Calculated properties

AlCl3 (No. 148), isolated sheet, 1L by rev-vdW-DF2 => ionisation energy 8.06 eV
Ca2FeO3Br (P4/nmm), sheet, 1 layer by rVV10 (remark: not the ground state) => net magnetic moment μ 0.60 Bohr magnetons per atom
Cu3Nb2O8 (No. 2), Ge_Nb center, 1 out of 4 by DFT-PBEsol (remark: not the ground state) => DOS spin polarization near EF 4.40 %, largest single-site spin moment (m_max) 0.526 μ_B
InBi4Te7 (No. 164) by r2SCAN-L => density of states within about 0.4 eV of the Fermi energy 0.214 states/eV per atom
Ti8Ni2CuAg (No. 139) by DFT-HSE06 => B0 138 GPa
Sr3Au2Sn(101) surface (No. 123), 14.4-Å-thick slab by r2SCAN+SOC (remark: doubtful) => density of states within about 0.2 eV of the Fermi energy 0.574 states/eV per atom
Ti4PdS8 (C2/m), neutral Pd interstitial, 26-atom cell, from the pure elements by BEEF-vdW (remark: doubtful: it includes the strain energy of another functional's geometry) => E_f 0.24 eV
ZrRhPdNi (No. 47), Au_Rh center, 1 out of 8 by DFT-PBEsol => density of states within about 0.4 eV of the Fermi energy 0.749 states/eV per atom, largest single-site spin moment (m_max) 0.000 μ_B
Li2SiF6 (No. 150) by optB88-vdW => electron band mass 0.67 m₀
R-Nb2O5 (No. 12) by DFT-r2SCAN => lattice constant a 12.90 angstrom, b 3.825 angstrom, lattice constant c 3.982 angstrom
CrAg3S4 (I-42m), Br substituting for S, 1 in 16 by DFT-PBEsol => substitution energy -0.24 eV
MgCoSn (No. 129) by MACE-MPA-0 (machine-learned potential) => modulus of rigidity (Hill average) 18.31 GPa, aggregate Young's modulus Y (VRH) 50.59 GPa, C11 126.8 GPa, C12 24.82 GPa, C13 49.36 GPa, C33 146.5 GPa
Mg2Ir5GaB2 (No. 127), In_Ga center, 1 out of 4 by DFT-PBEsol (remark: doubtful) => density of states within about 0.4 eV of the Fermi energy 0.308 states/eV per atom
InAl3P4 (Cm), (010) surface, 3.9 Å film by DFT-PBEsol => surface energy γ 0.71 J/m^2
TiNbGe(10-10) surface (No. 189), 17.8-Å-thick slab by DFT-r2SCAN => density of states within about 0.2 eV of the Fermi energy 0.593 states/eV per atom
Hf2Zr2TaS10 (No. 164), V_S[0] center (site 2 of 5), 45-atom supercell, referenced to the pure elements by DFT (LDA) (remark: doubtful: it includes the strain energy of another functional's geometry) => E_f 2.53 eV
B5PAs2Sb2(010) surface (No. 44), 6.9-Å-thick slab by DFT-HSE06 => theoretical minimum direct band gap 1.253 eV
Pd4GaAl3 (No. 146), Pd_Ga[0] center, 32-atom supercell, referenced to the pure elements by DFT-PBEsol => E_f 1.32 eV
Bi3InTe6 (Cm) by rVV10 => lattice constant a 7.713 angstrom, b 4.490 angstrom, lattice constant c 20.53 angstrom
InGaNAs (Pmc21), (110) surface, 13.2 Å film by DFT (LDA) (remark: doubtful: it includes the strain energy of another functional's geometry) => surface energy γ 0.75 J/m^2
La4Zn3Si5 (No. 187) by DFT-r2SCAN => lattice constant a 4.192 angstrom, lattice constant c 17.54 angstrom
In5Al3Sb8 (No. 8), Sb_i[0] center, 48-atom supercell by DFT-HSE06 => theoretical energy of the lowest unoccupied state relative to the highest occupied state 0.000 eV
Hg2Al3GaSe4Te4 (C2) by DFT-r2SCAN => electron band mass 0.17 m₀
LuBiO4 (No. 15), V_Lu[0] center, 24-atom supercell by DFT-PBEsol (remark: doubtful: the cell isn't fully relaxed) => total spin moment per cell 3 μ_B, largest single-site spin moment (m_max) 0.626 μ_B